DD-PBE0 on HSE06 geometries predicts that the zirconium-titanium pair (Zr_Hf–Ti_Hf) in ferroelectric orthorhombic HfO₂ (charge +1, spin 1/2, about C1 symmetry, nucleus: O with 1 Ti at 1.88 Å, 1 Hf at 2.22 Å and 1 Zr at 2.51 Å, 2.3 Å from the atom with the most spin) (remark: a lower, rearranged state exists; the electron may be partly the host's own) has an isotropic ¹⁷O hyperfine coupling a of -39.2 MHz, an axial ¹⁷O hyperfine coupling b (A∥ = a + 2b) of -54.5 MHz, a quadrupole coupling eQVzz/h of ¹⁷O of -5.19 MHz and a net spin on the atom (in its Voronoi cell) of 0.342 electrons.
r2SCAN-D4//ωB97X-D3(BJ) gives gaseous Cu(hfac)2 (name: bis(hexafluoroacetylacetonato)copper) (remark: not checked against measurements; the double hybrid and the other functionals disagree) a vertical electron affinity of 2.09 eV.
CCSD(T)//ωB97X-D3(BJ) predicts that the gas-phase dissociative ionization e⁻ + Mo(C4H6)(CO)2 → Mo(CO)2⁺ + 1,3-C4H6 + 2 e⁻ (ligand: butadiene) (remark: not checked against measurements; a large triples correction) has a thermochemical threshold energy at 0 K of 9.94 eV.
PBE0-D3(BJ)//ωB97X-D3(BJ) predicts that the gas-phase dissociative ionization e⁻ + GaH2(hmds) → GaH(hmds) + H⁺ + 2 e⁻ (hmds: bis(trimethylsilyl)amido) (remark: not checked against measurements) has a thermochemical threshold energy at 0 K of 16.87 eV.
G0W0@ωB97X-D3(BJ)//ωB97X-D3(BJ) predicts that gaseous IrO2(OH) (name: hydroxodioxoiridium) (remark: not checked against measurements) has a binding energy of occupied level 1 (counted from the highest, with levels of like energy grouped) of 10.6 eV, a binding energy of occupied level 2 (counted from the highest, with levels of like energy grouped) of 11.1 eV, a binding energy of occupied level 3 (counted from the highest, with levels of like energy grouped) of 12.6 eV, a binding energy of occupied level 4 (counted from the highest, with levels of like energy grouped) of 13.1 eV, a binding energy of occupied level 5 (counted from the highest, with levels of like energy grouped) of 13.8 eV and a binding energy of occupied level 6 (counted from the highest, with levels of like energy grouped) of 15.0 eV.
r2SCAN on HSE06 geometries predicts that vanadium substituting for zirconium in monoclinic ZrO₂ (charge +2, spin 1/2, about C1 symmetry, nucleus: Zr with 7 O at 2.03 to 2.23 Å, 2.22 Å from the atom with the most spin) (remark: not checked against measurements; a lower, rearranged state exists) has a quadrupole coupling eQVzz/h of ⁹¹Zr of -35.5 MHz.
r2SCAN+rVV10//rev-vdW-DF2 predicts that Ir(acac)3(ads) → Ir(CH₃C(O)CC(CH₃)O)(acac)2(ads) + H(ads) on B-precovered Ir(211) (2.2 B/nm²) (1.82 nm² cell, acac: acetylacetonate) (remark: the same calculation in rev-vdW-DF2 missed its lab check on clean surfaces' barriers) has an activation barrier from the adsorbed reactant of 1.13 eV and an energy of the transition state relative to the gas-phase reactant of -2.59 eV.
DFT (r2SCAN) predicts that the tin-phosphorus pair (Sn_In–P_In) in zinc-blende InP (space group F4̄3m, no. 216) (net charge +1 e) has a Bader charge of P (mean over 2 atoms 4.0 Å from the defect's centre) of -0.82 e, a Bader charge of In (mean over 2 atoms 4.7 Å from the defect's centre) of 0.83 e, a Bader charge of In (one atom 5.2 Å from the defect's centre) of 0.84 e, a Bader charge of P (one atom 5.3 Å from the defect's centre) of -0.81 e, a Bader charge of P (one atom 5.5 Å from the defect's centre) of -0.82 e and a Bader charge of P (mean over 2 atoms 5.8 Å from the defect's centre) of -0.81 e.
DFT (r2SCAN) predicts that N on O's site near the interface of amorphous Al2O3 on amorphous In3GaZn2O8 (0.1 Å into the amorphous In3GaZn2O8 from interface 1, at a site bonded to 1 Al + 1 Ga + 1 In) (remark: one site in one model; a metastable level in HSE06; the glass itself may hold the carrier; the same calculation in HSE06 missed its lab check) has a transition level above valence band of amorphous In3GaZn2O8 (0/-1) of 0.80 eV.
RPBE predicts that a single Co adatom on one layer of pseudomorphic Ru on Ta(110) (remark: not checked against measurements; it's partly embedded in the top layer; functionals disagree on its spin; the clean slab's structure differs between functionals; the added element's arrangement is assumed) has a barrier for exchange with a surface atom of 0.550 eV.
LAK on r2SCAN geometries gives an O atom (bonded to 1 In and 4 Zn; 2.98 Å from the defect) at an O vacancy with one H 2.6 Å away (charge -1; as H on metal; the missing O was bonded to 3 In and 1 Zn; the metals nearest to the vacant site are In at 1.8 Å, Zn at 2.3 Å, In at 2.3 Å, In at 2.6 Å and Zn at 2.8 Å) in amorphous indium gallium zinc oxide with an atomic ratio of In:Ga:Zn = 2:1:3 (remark: such values missed their lab check; a learned potential made the glass; it may ionize in a larger cell; metals trap two of the electrons, and in HSE06 such forms are almost never as stable as charge +1) a quadrupole coupling C_Q of ¹⁷O of -1.23 MHz.
hybrid DFT (HSE06) predicts that an As dangling bond (backed by two Ga) near the interface of Al2O3 on As-terminated GaAs(001) (0.7 Å into the GaAs from interface 1, the upper As-terminated (001) face of GaAs against Al2O3, total charge 0, reaction: among the atoms of As-H + H2O, a step that breaks As-H and O-H and forms As-As, Al-O and H-H) (remark: one path at one site in one model; not checked against measurements) has an energy of the initial state relative to the neutral passivated site alone and H2O in the gas of -0.24 eV and an energy of the final state relative to the neutral passivated site alone and H2O in the gas of -0.83 eV.
DFT (r2SCAN) gives O-vacancy defect near the interface of an amorphous Al₂O₃ film on amorphous SiO₂ (at a depth of 5.2 Å in amorphous Al₂O₃ from interface 1) (remark: one site in one model; the glass itself may hold the carrier; includes a wider rearrangement of the stack; the carrier is trapped on other atoms nearby; the same calculation in HSE06 missed its lab check) a transition level above valence band of amorphous Al2O3 (0/-2) of 4.32 eV.
rev-vdW-DF2 gives the transition state for O penetration into the Cu(111) surface (O adlayer at 5.9 atoms nm⁻², 3 per cell, its weakest-bound atom between the most stable site no deeper than 2.15 Å and the most stable site 2.15–4.3 Å deep, other adatoms left on the surface) (remark: the saddle leads to a state with another adatom moved) a vibrational frequency of O in the fixed host (lower of two modes across the path) of 623 cm⁻¹ and a vibrational frequency of O in the fixed host (higher of two modes across the path) of 638 cm⁻¹.
r2SCAN on HSE06 geometries gives the phosphorus-aluminum pair (P_Si–Al_Si) in sinoite (Si₂N₂O) (spin-1/2 center with charge -1 and roughly C1 symmetry) (remark: this charge is never the stable one) a net spin on all the Al atoms of 0.00 electrons, a net spin on all the N atoms of 0.30 electrons, a net spin on all the O atoms of 0.21 electrons, a net spin on all the P atoms of 0.44 electrons and a net spin on all the Si atoms of 0.05 electrons.
r2SCAN on r2SCAN+rVV10 geometries predicts that substitutionally Cl-doped HfS₂ (P-3m1, 2.08% of S sites, 6.2×10²⁰ cm⁻³) (layered bulk, neutral dopants in a periodic supercell, undoped r2SCAN+rVV10 lattice parameters, without SOC) (remark: not checked against measurements) has a Fermi level above the conduction band edge (undoped host with as many electrons in rigid bands) of 0.112 eV and a density of states at the Fermi level (undoped host with as many electrons in rigid bands) of 9.8e+21 per eV per cm³.
PBE0-D3(BJ)//ωB97X-D3(BJ) gives the reactant complex of the gas-phase protolysis Ir(Me-amd)(CO)2 + HCOOH → Ir(HCOO)(CO)2 + HMe-amd (singlet; HMe-amd: N,N'-dimethylacetamidine, Me-amd: N,N'-dimethylacetamidinate) (remark: not checked against measurements) an enthalpy at 298 K relative to the separated reactants of -42.3 kJ/mol.
DFT (r2SCAN) gives an O atom (bonded to 2 In and 1 Ga; 3.90 Å from the defect) at an O vacancy holding one H (charge +1; as H on metal; the missing O was bonded to 2 In and 1 Ga; nearest metals In at 1.9 Å, Ga at 2.0 Å, In at 2.5 Å, In at 3.4 Å and In at 3.4 Å) in amorphous In-Ga-O with In:Ga = 2:1 (remark: such values missed their lab check; a learned potential made the glass) a quadrupole coupling C_Q of ¹⁷O of 4.69 MHz and a field-gradient asymmetry η of 0.27.
DD-PBE0 on HSE06 geometries gives the sulfur-fluorine pair (S_O–F_O) in α-quartz SiO₂ (space group P3₂21, no. 154) (charge 0, spin 1/2, about C1 symmetry, nucleus: O with 2 Si at 1.62 to 1.64 Å, 1.64 Å from the atom with the most spin) (remark: this charge is never the stable one) an isotropic ¹⁷O hyperfine coupling a of -36.7 MHz, an axial ¹⁷O hyperfine coupling b (A∥ = a + 2b) of -10.6 MHz, a quadrupole coupling eQVzz/h of ¹⁷O of -4.80 MHz and a net spin on the atom (in its Voronoi cell) of 0.062 electrons.
hybrid DFT (HSE06) predicts that interstitial Pd in zinc-blende ZnS (space group F-43m) (remark: a lower state may be missing; less sure for a partly filled d or f shell; the host's gap may be too narrow; this method missed its lab check) has a transition level above valence band (+1/0) of 0.92 eV and a transition level below conduction band (+1/0) of 2.45 eV.
RPBE//rev-vdW-DF2 predicts that Ni(iPr-dad)2 adsorbed on Al/Ni-terminated NiAl(110) precovered with 1.8 CH3CH(CH2)CH3 per nm² (1.64 nm² cell, iPr-dad: 1,4-diisopropyl-1,4-diazabutadiene) (remark: the same calculation in rev-vdW-DF2 missed its lab check on clean surfaces) has an adsorption energy (negative if bound) of 1.04 eV and a change in adsorption energy from the clean surface (positive if weaker) of 0.60 eV.
DFT (r2SCAN) gives rock salt Al0.67Sc0.33N with As on 8.33% of the anion sites (zero stress, one Al₃₂Sc₁₆N₄₄As₄ special quasirandom structure (SQS)) (remark: the same calculation in r2SCAN+rVV10 missed its lab check) an energy relative to the wurtzite phase of 281.2 meV per formula unit.
optB88-vdW//rev-vdW-DF2 predicts that the reaction Rh(EtCp)(cod)* → Rh(cyclo[C(CHCH3)CHCHCHCH])(cod)* + H* on Rh(111) precovered with 5.7 CO per nm² (1.57 nm² cell, cod: 1,5-cyclooctadiene) (remark: the same calculation in rev-vdW-DF2 missed its lab check on clean surfaces' barriers) has an activation barrier from the adsorbed reactant of 0.45 eV and an energy of the transition state less that on the clean surface, both relative to the gas of -1.13 eV.
hybrid DFT (HSE06) gives S on As's site next to interstitial H in zinc-blende GaAs (space group F-43m) (net spin 0 μB at charge +2 and 1 μB at charge +1, in a metastable form at charge +2) (remark: one charge is never the lowest (negative U); the pair isn't bound at some charges) a transition level above valence band (+2/+1) of 0.57 eV and a transition level below conduction band (+2/+1) of 0.78 eV.